NiRhPtZn (space group I-4m2) by r²SCAN => site moments (Ni) 1.07 μB, site moments (Rh) 0.57 μB, site moments (Pt) 0.23 μB
PtCo<sub>3</sub> (space group Pmmm, orthorhombic) by r²SCAN => site moments (Pt) 0.37 μB
Pu<sub>2</sub>TeF<sub>4</sub> (space group R-3m, rhombohedral) by r²SCAN => site moments (Pu) 4.47 μB, site moments (Te) -0.06 μB
PaKCsF<sub>6</sub> (space group P-31c, trigonal) by r²SCAN => site moments (Pa) 0.79 μB
CeLaLi<sub>2</sub>Se<sub>4</sub> (space group P2/m, monoclinic) by r2SCAN+rVV10 => site moments (Ce) 1.01 μB
Ni<sub>15</sub>Fe<sub>4</sub>Mo (space group P4/mmm, tetragonal) by r²SCAN => site moments (Mo) 0.31 μB
FeV<sub>3</sub> (space group P4/mmm, tetragonal) by r²SCAN => site moments (Fe) 1.83 μB
Ni2Pd3Pt3 (space group Immm) by r²SCAN => site moments (Ni) 1.10 μB